First-principles data

P substituting for O (site 3 of 8) in Hf2TiVO8 [Pm] (1 in 16) was studied in GGA-PBEsol, where its average distance from the dopant site to its nearest neighbor equals 2.140 Å and its volume change per atom equals -6.916 %. Within GGA-PBEsol, Te substituting for I in Rb2PtI6 [Fm-3m] (1 in 24) (remark: doubtful) is found to have an average distance from the dopant site to its nearest neighbor of 2.740 Å.